[r²SCAN] Pt3Si on GaN(10-10): γ_int = 0.84 J m⁻²
[a dielectric-dependent hybrid+SOC] β-Al₀.₂₅In₀.₂₅Ga₁.₅O₃/β-Ga₁.₇₅Al₀.₂₅O₃ interface, strained to β-Ga₂O₃ (010): conduction band offset E_c(β-Ga1.75Al0.25O3) − E_c(β-Al0.25In0.25Ga1.5O3) = 0.233 eV, computed bandgap of β-Al₀.₂₅In₀.₂₅Ga₁.₅O₃ = 5.016 eV, computed bandgap of β-Ga1.75Al0.25O3 = 5.240 eV
[HSE] type-A NiSi₂ contact on Si(111), NiSi₂(111)∥Si(111), with In dopant atoms on interfacial Si sites, at a coverage of 1.95 × 10¹⁴ atoms cm⁻² (remark: an idealized interface; the same calculation in r2SCAN failed its lab check): n-type Schottky barrier height = 0.78 eV, p-type Schottky barrier height = 0.37 eV
[r2SCAN+rVV10] tetragonal Nb₅Te₄(110)/chalcopyrite AgGaTe₂(110): shortest nearest-neighbour distance across the interface = 2.77 Å, dipole-induced potential shift at the interface = -1.09 eV
[r2SCAN+rVV10] Fm-3m MgO(100) on R-3m CuCrO2(1-102): work of separation W_sep = 1.88 J m⁻², shortest nearest-neighbour distance across the interface = 1.98 Å, dipole-induced potential shift at the interface = -1.36 eV
[r2SCAN+rVV10] Fm-3m Co(100) on P63mc AlN(10-10) (remark: this method failed a lab check: work of separation): work of separation W_sep = 2.39 J m⁻²
[r2SCAN with HSE06 band edges] LaC₂/AlGaN₂(000-1) interface (remark: this method failed its lab check): Schottky barrier Φ_n = 1.90 eV, Schottky barrier Φ_p = 2.29 eV
[a dielectric-dependent hybrid+SOC] Pb₀.₅Ca₀.₅HfO₃/LaInO₃ interface, strained to LaInO₃ (001): valence band offset E_v(Pb0.5Ca0.5HfO3) − E_v(LaInO3) = 0.766 eV, computed bandgap of Pb0.5Ca0.5HfO3 = 4.430 eV, computed bandgap of LaInO₃ = 4.780 eV